DFT results

Q: What does r2SCAN give for cubic Sc₄O₃N in No. 221?
A: The compression modulus is 200 GPa.

Task: estimate the r2SCAN result for trigonal sodium tantalum niobium oxide (Na₂TaNbO₄) in No. 164.
Answer: compression modulus 167 GPa

Task: estimate the r2SCAN result for trigonal sodium cobalt platinum telluride (Na₂Co₂PtTe₆) in No. 162.
Answer: compression modulus 39 GPa

Task: estimate the r2SCAN result for orthorhombic Ba₂BiAlTe₂Se₃ in No. 62.
Answer: compression modulus 28 GPa

Q: What does r2SCAN+rVV10 give for cubic K₃SbSe₃ in No. 198?
A: The compression modulus is 17 GPa.

Q: What does r2SCAN give for orthorhombic scandium zinc boride (Sc₂ZnB₆) in No. 51?
A: The compression modulus is 188 GPa.

Q: What does r2SCAN give for SnTa2MoSe3S3 in P-1?
A: The compression modulus is 66 GPa.

Q: What does r2SCAN give for Pd3PtAl4 in I4/mmm?
A: The compression modulus is 178 GPa.

Task: estimate the r2SCAN+rVV10 result for orthorhombic Sr₁₄Ge₁₁N₆ in No. 59.
Answer: compression modulus 51 GPa

Q: What does r2SCAN+D4 give for tetragonal HfGeTe in No. 129?
A: The compression modulus is 99 GPa.

Task: estimate the r2SCAN result for tetragonal CaYAlO₄ (CALYO) in No. 107.
Answer: compression modulus 180 GPa

Q: What does r2SCAN+U give for rhombohedral bismuth nickel titanium oxide (Bi₂NiTiO₆) in No. 146?
A: The compression modulus is 112 GPa.